DFT results

Compound & Symmetry & Method & Remark & Atomic volume [Å3/atom] \\
\hline
ordered In0.25Ga0.5Al0.25P & Amm2, No. 38 & LDA & - & 21.0 \\
Mg4Rh3Ir & R-3m, No. 166 & HSE06 & - & 14.7 \\
CuNi2AuN & P4/mmm, No. 123 & AM05 & - & 11.0 \\
Pt2Co5NiGe4 & Fmm2, No. 42 & r²SCAN & doubtful & 13.1 \\